Simulation summary

| Crystal | Symmetry | System | experiment | Method | Result |
|---|---|---|---|---|---|
| ordered Hf$_{0.4}$Zr$_{0.2}$Ti$_{0.4}$N | R$\bar{3}$m, rhombohedral | +1.5% uniaxial deformation along [0001] | - | PBE | length of lattice vector a 3.139 angstrom; unit cell dimension c 38.83 angstrom; calculated density 9.231 g/cm^3; average nearest-neighbor distance 2.208 angstrom; shortest N–neighbor distance in the first coordination shell 2.170 angstrom; longest N bond length in the first coordination shell 2.275 angstrom |
| GaAlN2 | Cm | - | - | r2SCAN | length of lattice vector a 11.54 angstrom; b 3.144 angstrom; unit cell dimension c 7.453 angstrom; calculated density 4.755 g/cm^3; average nearest-neighbor distance 1.902 angstrom; lattice angle β of the conventional cell 104.9 degrees |
| ordered Ge$_{0.5}$Si$_{0.5}$O$_{2}$ | Pmn2$_{1}$, orthorhombic | +2.4% equibiaxial strain in (001) | - | PBEsol | length of lattice vector a 2.849 angstrom; b 8.864 angstrom; unit cell dimension c 4.205 angstrom; calculated density 5.151 g/cm^3; average nearest-neighbor distance 1.827 angstrom; shortest Ge–neighbor distance in the first coordination shell 1.869 angstrom |
| Ba2Co2In | C2 | - | - | PBE | length of lattice vector a 10.39 angstrom; b 6.445 angstrom; unit cell dimension c 8.179 angstrom; lattice angle β of the conventional cell 102.3 degrees |
| W$_{3}$Nb$_{2}$C$_{2}$N$_{3}$ | Pm, monoclinic | - | - | LDA | length of lattice vector a 5.016 angstrom; b 2.815 angstrom; unit cell dimension c 7.659 angstrom; calculated density 13.05 g/cm^3; average nearest-neighbor distance 2.172 angstrom; lattice angle β of the conventional cell 109.1 degrees |
| Re$_{2}$GaCsO$_{6}$ | P4/mmm, tetragonal | - | - | PBEsol | length of lattice vector a 5.916 angstrom; unit cell dimension c 3.774 angstrom; calculated density 8.434 g/cm^3; average nearest-neighbor distance 1.985 angstrom; shortest O–neighbor distance in the first coordination shell 1.869 angstrom; longest O bond length in the first coordination shell 2.104 angstrom |
| Ag$_{2}$Ni$_{6}$LiF$_{18}$ | P321, trigonal | - | - | PBE+U | length of lattice vector a 8.980 angstrom; unit cell dimension c 4.579 angstrom |
| GeSc$_{2}$Te$_{4}$ | I$\bar{4}$m2, tetragonal | under an applied pressure of 4 GPa | - | LDA | length of lattice vector a 5.661 angstrom; unit cell dimension c 11.19 angstrom; calculated density 6.231 g/cm^3; average nearest-neighbor distance 2.806 angstrom |
| Ni$_{2}$Tl$_{2}$Si$_{2}$O$_{7}$ | Ama2, orthorhombic | - | - | PBE+U | length of lattice vector a 13.98 angstrom; b 10.35 angstrom; unit cell dimension c 5.265 angstrom |
| h-boron nitride | - | - | a = 2.504, c = 6.666 Å (hexagonal (h-BN)), density 2.26 g/cm³ (hexagonal, polycrystal, pyrolytic BN, zero porosity) | rev-vdW-DF2 | length of lattice vector a 2.513 angstrom; unit cell dimension c 6.569 angstrom; calculated density 2.295 g/cm^3; average nearest-neighbor distance 1.451 angstrom; shortest B–neighbor distance in the first coordination shell 1.451 angstrom; longest B bond length in the first coordination shell 1.451 angstrom |
| SiGe | Amm2 | +2.4% biaxial strain in the (100) plane | - | PBE | length of lattice vector a 3.936 angstrom; b 8.124 angstrom; unit cell dimension c 11.48 angstrom; calculated density 3.643 g/cm^3; average nearest-neighbor distance 2.437 angstrom; shortest Si–neighbor distance in the first coordination shell 2.420 angstrom |
| dinickel germanide (Ni$_{2}$Ge) | Pnma, orthorhombic | - | - | PBE | length of lattice vector a 5.158 angstrom; b 3.839 angstrom; unit cell dimension c 7.274 angstrom; calculated density 8.762 g/cm^3; average nearest-neighbor distance 2.393 angstrom; shortest Ni–neighbor distance in the first coordination shell 2.375 angstrom |